Computed values

the aqueous oxidation of the Si-Si bond of SiF-Si at a corner of a ten-atom cage cut from silicon and capped with H, as on a (111) face (a cluster model of silicon) by peracetic acid, 3 further explicit waters, etchant at 1 mol/L, multistep oxidation / LC-ωPBE-D3(BJ)/SMD//B3LYP-D4 (remark: this method missed its lab check; in ωB97M-V/SMD it lies below a neighboring minimum, so is no barrier from that side) / activation free energy ΔG‡ from the isolated reactants to TS1 at 25 °C (H transfer with formation of the Si-O bond): 73.4 kJ mol⁻¹
PtCl2(CO)2 adsorbed on Si-terminated PtSi(011) (axes b < a < c) / optB88-vdW//rev-vdW-DF2 (remark: the same calculation in rev-vdW-DF2 missed its lab check on binding energies; a pose with a barely broken bond is lower; some starts fell apart, so it may be short-lived) / ΔG_ads (harmonic approximation, 200 °C, 10 Pa): -0.50 eV / ΔG_ads (harmonic approximation, 300 °C, 10 Pa): -0.24 eV / ΔG_ads (harmonic approximation, 400 °C, 10 Pa): 0.03 eV
α-quartz SiO2 (P3221), Cu on Si's site, charge -1, spin 1, about C2 symmetry, nucleus: Si with 4 O at 1.59 to 1.63 Å, 3.11 Å from the atom with the most spin, mean of 2 alike / DD-PBE0 on HSE06 geometries (remark: the isotropic part lacks core polarization) / isotropic HFCC of ²⁹Si: -1.55 MHz / ²⁹Si anisotropic hyperfine parameter b (with A∥ = a + 2b): -1.19 MHz
clean Ru(0001) surface, surface Ru atom (bonded to 9 Ru, and to F of the adsorbate; level with the adsorbate-free surface's top heavy atom; one of 3 alike) beside reacted SF4 (split into F3S (on Ru) and F (on Ru)), surface concentration Γ = 0.99 nm⁻² / RPBE ΔSCF on r²SCAN+rVV10 geometries (remark: its lab check passed, but had no case like this; other products may be lower) / Ru 3d5/2 core-level binding energy relative to EF (calibrated against one experimental peak): 279.73 eV / XPS chemical shift of Ru 3d5/2 from the substrate component: -0.26 eV
CF on NH-terminated TiN(111), with 1 ML NH in the next-layer N sites, 1.08 intact molecules per nm² / rev-vdW-DF2 (remark: an idealized termination; at best metastable, as a reacted form is lower in r2SCAN+rVV10; a bond of the surface opens) / shortest C(adsorbate)-Ti(surface) bond length: 2.13 Å
β-phase Si3N4(0001) with surface group densities of 6.0 nm⁻² (NH2) and 6.0 nm⁻² (NH), reaction N-HfCl3* + N2H4 → N-HfCl2(NHNH2)* + HCl (co-reactant's ligand exchange; following N-H* + HfCl4 → N-HfCl3* + HCl; the grafted Hf is bonded to one N and three NH2 of the surface), surface supercell of 1.50 nm² / rev-vdW-DF2//r²SCAN+rVV10 (remark: not checked against measurements) / adsorption energy prior to reaction, negative for binding: -0.66 eV / reaction energy from separated reactants to separated products: 0.90 eV / reaction energy at the most stable site found, from separated reactants to separated products: 0.84 eV / E(adsorbed products) − E(separated reactants), before desorption: 0.22 eV / ΔE_des of the gaseous product: 0.67 eV
wurtzite GaN (P63mc), As on N's site, charge +1, spin 1/2, about C1 symmetry, nucleus: Ga with 3 N at 1.92 to 1.93 Å and 1 As at 2.28 Å, 2.28 Å from the atom with the most spin / HSE06 hybrid DFT (remark: the isotropic part lacks core polarization) / ⁶⁹Ga principal hyperfine coupling constant (smallest in magnitude): -50.4 MHz / intermediate-magnitude principal value of the ⁶⁹Ga hyperfine tensor: -53.9 MHz / gallium-69 hyperfine parameter along the principal axis of strongest coupling: -55.7 MHz
gas-phase reaction [Ca(NMe2)2]2 → 2 Ca(NMe2)2 / a collision-limit estimate on r²SCAN-D4//PBE0-D3(BJ) (remark: not checked against measurements) / log10 of an upper bound on the high-pressure rate constant in s⁻¹ at 200 °C: -9.5 / log10 of an upper bound on the high-pressure rate constant in s⁻¹ at 300 °C: -4.5 / log10 of an upper bound on the high-pressure rate constant in s⁻¹ at 400 °C: -1.1
SiH4 on bare CoSi2(111) terminated by a Si-Co-Si trilayer, coverage 0.91 per nm², reacted: split into SiH3 (on Co) and H (on Co and Si), 1 Si-H bond opened / r²SCAN+rVV10 (remark: not checked against measurements; other products may be lower) / reactive adsorption energy from the gas (negative if exothermic): -1.72 eV
B5 Ca2 Os3 (C2), r²SCAN geometry, b < c < a setting / HSE06 + Boltzmann transport with a constant mean free path (remark: not checked against measurements) / transverse orbital magnetoresistance Δρ/ρ at Bλ = 100 T nm (averaged over three axes): 0.67 % / transverse orbital magnetoresistance Δρ/ρ at Bλ = 1000 T nm (averaged over three axes): 23 % / orbital Δρ∥/ρ0 averaged over three axes at Bℓ = 100 T·nm: 0.58 % / orbital Δρ∥/ρ0 averaged over three axes at Bℓ = 1000 T·nm: 25 %
ZnO (wurtzite, P6_3mc), (0001) film, εxx = εyy = -2% / r²SCAN+rVV10 (remark: not checked against measurements) / ε⊥^S (static, E ⊥ c): 8.47 / ε33^S (static): 9.11
gas-phase dissociative electron attachment e⁻ + BCl(NMe2)2 → BCl(NMe2) + NMe2⁻ / r²SCAN-D4//ωB97X-D3(BJ) (remark: not checked against measurements) / thermodynamic threshold energy at 0 K: 3.95 eV
Pca2₁ Hf0.5Zr0.5O2 with 12.5% Ti on the cation sites, stress-free, single Hf14Zr14Ti4O64 special quasirandom structure, lowest-barrier path found without constraints for polarization reversal in 32 formula units / r²SCAN+rVV10 (remark: the saddle is unconfirmed) / VTS per cation: 33.39 Å3 / calculated Eg (at the transition state): 3.63 eV
initially bare bixbyite In2O3(111) surface at hydrogen coverage of 4.5 atoms nm⁻², reaction H(g) → H(surface), cell area 1.78 nm² / r²SCAN+rVV10 (remark: not checked against measurements; a rebuilt layer, which a real surface needn't reach; electrons probably enter the slab's conduction band, so it's sensitive to the cell and method) / average reaction energy from zero to this coverage: -2.72 eV
a-In-Ga-O (cation ratio In:Ga = 2:1), O atom (bonded to 3 In and 1 Ga; 2.69 Å from the defect) at an O vacancy (charge +2; the missing O was bonded to 1 In and 2 Ga; nearest metals Ga at 2.3 Å, Ga at 2.4 Å, In at 2.4 Å, Ga at 3.1 Å and Ga at 3.1 Å) / r2SCAN meta-GGA (remark: such values missed their lab check; a learned potential made the glass; the structure isn't a minimum in HSE06; includes a lasting rearrangement of the glass; the sign means little, as η is near 1) / NQCC C_Q for ¹⁷O: -3.10 MHz / electric-field-gradient (EFG) asymmetry η: 0.99
gas-phase ion-pair formation e⁻ + Pt(MeCp)Me3 → PtMe3⁺ + MeCp⁻ + e⁻ / PBE0-D3(BJ)//ωB97X-D3(BJ) (remark: not checked against measurements) / thermodynamic threshold energy at 0 K: 8.10 eV
HfO2 layer on the (001) surface of germanium, O atom (bonded to 4 Hf at 2.07 to 2.28 Å; 4.4 Å into the amorphous HfO2 from the interface) in a stack / r²SCAN ΔSCF on HSE06 geometries (remark: atoms' shifts narrowly missed their lab check; one small model of the interface) / core-level shift (CLS) of O 1s from its mean binding energy at interior sites of the amorphous HfO2: 0.24 eV
AlN(10-10) surface with every topmost Al capped by one NH2 and every topmost N by one H, surface N atom (bonded to 2 H and Al, and to Al of the adsorbate; donating 2 H bonds to N; level with the adsorbate-free surface's top heavy atom) beside the adsorbed product of the step N-H* + AlMe2Cl → N-AlMeCl* + CH4, surface concentration Γ = 1.08 nm⁻² / r²SCAN on r²SCAN+rVV10 geometries (remark: the product may have lower forms) / Bader atomic charge q(N) in the electronic ground state: -1.77 e / Bader charge on N in the core-hole state, including the charge of the hole: -1.50 e
ZrO2 (zirconium(IV) oxide) (P42/nmc), interstitial Si atom / r2SCAN meta-GGA / QTAIM charge of the Si atom with the defect in the +4 charge state: 3.30 e
homonuclear pair of neutral magnesium atoms in isolation, spin treatment: unrestricted, state: lowest found / scalar-relativistic r²SCAN / expectation value of the total spin-squared operator S² at r = 0.1 Å: 0.00 / expectation value of the total spin-squared operator S² at r = 0.125 Å: 0.00 / expectation value of the total spin-squared operator S² at r = 0.15 Å: 0.00 / expectation value of the total spin-squared operator S² at r = 0.2 Å: 0.00 / expectation value of the total spin-squared operator S² at r = 0.25 Å: 0.00 / expectation value of the total spin-squared operator S² at r = 0.3 Å: 0.00
bare W(110), reaction Hf(NEtMe)4 → C12H31HfN4* + H* (by C-H scission; Hf(NEtMe)4 = tetrakis(ethylmethylamido)hafnium) at a full inhibitor layer of (dimethylamino)trimethylsilane (bound by SiMe3(NMe2) → SiC5H14N* + ½ H2; 2.0 per nm²), 1.48 nm² cell, gas at 10 Pa / transition-state theory on r²SCAN+rVV10 (remark: not checked against measurements; the inhibitors move aside, over an unknown barrier; with estimated vibrations) / activation energy of the reaction from the adsorbed state, from the local Arrhenius slope at 250 °C: 1.15 eV / log10 of the prefactor of the reaction from the adsorbed state in s⁻¹ at 250 °C: 9.4 / log10 k_fwd (k_fwd in s⁻¹, adsorbed reactant) at 250 °C: -1.7 / lg(k_rev/s⁻¹), T = 250 °C: 1.1 / log10 of the fraction of impinging molecules that react at 250 °C: -15.7
the reaction AlH2F* → AlHF* + H* on Mo(110) / RPBE//rev-vdW-DF2 / Ea from the adsorbed reactant: 0.02 eV / ETS relative to the gas-phase reactant: -2.53 eV
F atom elimination from PtF3 upon gas-phase electron capture to leave the PtF2⁻ anion / ωB97M-V//ωB97X-D3(BJ) (remark: not checked against measurements) / thermodynamic threshold energy at 0 K: -0.88 eV
monoclinic hafnium(IV) oxide, substitutional N on the O site, at the 4e position, surrounded by 3 hafnium and 1 oxygen atoms averaging 2.19 Å away / DD-RSH-CAM (remark: a further charge may be stable; the carriers may be the host's own; a charge may not be stable; this method missed its lab check) / highest stable charge q: 5 e